With PBEsol, we obtain for the gold indium selenide AuInSe2 (#42) a volume of 27.8 A^3/atom.
Calculations on SrTaNO2 (I4cm) with TPSS yield a volume of 13.3 A^3/atom.
Calculations on Mg3Y4Co2 (P2/m) with PBEsol yield a volume of 23.0 A^3/atom.
With PBEsol, we obtain for Hf2MoWO10 (Pm) a volume of 12.8 A^3/atom.
Calculations on W6SeS3 (#38) with r2SCAN+rVV10 yield a volume of 17.0 A^3/atom.
Calculations on intermetallic TiTaMo6 (#123) with PET-MAD-S 1.6 (machine-learned potential) yield a volume of 15.9 A^3/atom.
Calculations on CrGe2F6 (#2) with r2SCAN+rVV10 yield a volume of 15.5 A^3/atom.
Calculations on Li2Cd2In2Te5Se (P1) with MACE-MPA-0 (machine-learned potential) yield a volume of 33.3 A^3/atom.
With PET-MAD-S 1.6 (machine-learned potential), we obtain for intermetallic NbCu2 (#194) a volume of 13.6 A^3/atom.
Calculations on intermetallic NbWPtAl3 (#160) with vdW-DF3-opt2 yield a volume of 15.1 A^3/atom.
With PBEsol, we obtain for intermetallic Ca2Mg3Y (#123) a volume of 28.9 A^3/atom.
With r2SCAN+D3(BJ), we obtain for In5LuC3At6 (#157) a volume of 26.4 A^3/atom.
Calculations on HgBaAsF (#129) with SevenNet-0 (machine-learned potential) yield a volume of 24.5 A^3/atom.
With r²SCAN, we obtain for intermetallic YSc8 (#139) a volume of 25.9 A^3/atom.
Calculations on HfP2O6F2 (#164) with HSE06+D3 yield a volume of 13.9 A^3/atom.
With PBEsol, we obtain for GaAlCa2As2O2 (#8) a volume of 18.4 A^3/atom.
With HSE06, we obtain for the scandium rhodium silver boride Sc2Rh4Ag2B (#139) a volume of 14.8 A^3/atom.
With MS1, we obtain for Ca3MgNb2N6 (P1) a volume of 15.4 A^3/atom.
With PBEsol, we obtain for BaN3Cl (P21/m) a volume of 18.7 A^3/atom.
Calculations on the scandium manganese germanide ScMnGe (#189) with PBEsol yield a volume of 15.8 A^3/atom.
Calculations on intermetallic Zr6GaBi2 (#189) with MS1 yield a volume of 22.6 A^3/atom.
Calculations on the barium titanium selenide Ba2TiSe4 (#139) with PET-OMat-S (machine-learned potential) yield a volume of 29.6 A^3/atom.
Calculations on LuSi (lutetium monosilicide) (#11) with HISS yield a volume of 19.9 A^3/atom.
With PBEsol, we obtain for intermetallic Rh2Co12NiPt (#139) a volume of 11.2 A^3/atom.
With PBEsol, we obtain for Ti3Te (Pm-3n) a volume of 16.9 A^3/atom.
With PBEsol, we obtain for the chromium cobalt iridium carbide Cr4Co3IrC2 (#8) a volume of 10.1 A^3/atom.
With PBEsol, we obtain for NbHfCN (#156) a volume of 11.2 A^3/atom.
Calculations on BaAg2GeSeS3 (Cm) with PBEsol yield a volume of 23.5 A^3/atom.
Calculations on ZnMg3S4 (Fmm2) with PET-OMat-S+D3(BJ) (machine-learned potential) yield a volume of 21.5 A^3/atom.
With PET-OMat-S (machine-learned potential), we obtain for intermetallic Ti2TaRu6Al3 (#164) a volume of 14.3 A^3/atom.
Calculations on MoKCs2Br4Cl2 (#139) with LDA yield a volume of 30.9 A^3/atom.
With PBEsol, we obtain for TaCs3Po4 (#217) a volume of 48.5 A^3/atom.